Computed values

We ran HSE06 on the (110) surface of RbCdGeAs2 [P-1] (12.5 Å film) and found that its surface energy is 0.3 J/m2.